Crystal & Space group & Case & Theory & Remark & Log10 of the diffusivity in m²/s (100 °C) & Log10 of the diffusivity in m²/s (400 °C) & Log10 of the diffusivity in m²/s (800 °C) & Activation energy of diffusion (Arrhenius slope at 400 °C) [eV] & Log10 of the diffusion prefactor D0 in m²/s (400 °C) \\
\hline
tantalum(III) nitride & P-62m & He(i) migration, fastest direction: [001] & RPBE + harmonic transition-state theory on rescaled r2SCAN geometries and vibrations & not checked against measurements; most of the impurity would be trapped at vacancies, so a measured diffusivity would be lower & -8.6 & -7.8 & -7.4 & 0.12 & -6.8 \\
aluminium & Fm-3m & S(i) migration & PBEsol + harmonic transition-state theory on rescaled r2SCAN geometries and vibrations & not checked against measurements; the barrier differs much at the rougher settings that chose the path; most of the impurity would be trapped at vacancies, so a measured diffusivity would be lower & -11.6 & -9.3 & -8.2 & 0.39 & -6.3 \\
titanium(IV) carbide & Fm-3m & F(i) migration, resting state: F_C + kicked-out C & r2SCAN + harmonic transition-state theory & not checked against measurements; one saddle of the network is mostly a move of host atoms, with an assumed prefactor; a lower path may have been missed; most of the impurity would be trapped at vacancies, so a measured diffusivity would be lower & -69.6 & -41.2 & -28.0 & 4.72 & -5.8 \\
molybdenum mononitride & Pnma & C(i) migration, C on the N site with that atom kicked out in the ground state, along the fastest diffusion direction, [001] & RPBE + harmonic transition-state theory on rescaled r2SCAN geometries and vibrations & not checked against measurements; a lower path may have been missed; most of the impurity would be trapped at vacancies, so a measured diffusivity would be lower; reaching this path from the most stable site may cost more & -51.5 & -31.4 & -22.1 & 3.34 & -6.4 \\